Calculated properties

La2YInO (#123)
functional: r2SCAN+rVV10
average QTAIM atomic volume of La: 25.1 Å3
average QTAIM atomic volume of Y: 19.6 Å3
average QTAIM atomic volume of In: 40.5 Å3
average QTAIM atomic volume of O: 12.6 Å3

Cu14ZnGa (#38)
functional: r²SCAN
average QTAIM atomic volume of Cu: 11.7 Å3
average QTAIM atomic volume of Zn: 11.7 Å3
average QTAIM atomic volume of Ga: 12.7 Å3